DFT results

Within rMS-RPBEl, ScBiSb2Se2Te4 [Pm] (+1.5% (010) biaxial strain, out-of-plane dimension fixed) is found to have a calculated minimum vertical band gap of 0.868 eV.
Within PBEsol+U, zinc aluminum selenide (ZnAl2Se4) [I-42m] (-2% equibiaxial strain in (110)) is found to have an energy relative to the unstrained structure of 6.538 meV/atom and a mean in-plane stress σ∥ (positive = tensile) of -2.241 GPa.
Zn8SeTe7 [P3m1] was studied in r2SCAN0, where its calculated energy band gap equals 2.58 eV.
ScBiSbInO6 [R3] was studied in r²SCAN, where its average electronic part of the relative permittivity equals 4.590, its direction-averaged n(0) equals 2.142 and its extraordinary minus ordinary refractive index equals -0.087.
Within r²SCAN, Cs3RbS2 [P-4m2] (at 0.5 GPa) is found to have a cell volume per atom of 42.5 Å^3/atom.
Nb3Mo2WRu3Ni3 [P-1] was studied in r2SCAN+rVV10, where its cell volume per atom equals 14.2 Å^3/atom.
Within PBEsol, Mg3Zn5O8 [P3m1] (remark: without LO-TO splitting) is found to have a highest Γ-point phonon frequency of 619 cm⁻¹.
CaBi2S2O2 [Cm] was studied in PBEsol, where its bulk modulus K equals 25 GPa.